DFT results

Compound, Space group, System, Theory, Remark, Result
Ca2Zn4Ga3Si, P-4m2, "substitutional aluminum on the zinc site (site 3 of 3), substituted fraction x = 1/12", PBEsol, -, D(E) averaged from about 0.4 eV below to about 0.4 eV above E_F 0.299 states/eV per atom
Ti2MoAl, -, "(110) thin film, ca. 14 Å thick", HSEsol, -, calculated band gap 0.00 eV
Al2BAs3, I-4m2, "(100) facet, 7.5 Å thick film", PBEsol, -, ionization potential (IP) 4.80 eV
ordered CdS0.4Se0.2Te0.4, Cm, "neutral selenium-on-sulfur antisite defect (site 1 of 2), pure-element reservoirs, 30-atom supercell", LDA, doubtful: it includes the strain energy of another functional's geometry, formation energy E_f 0.09 eV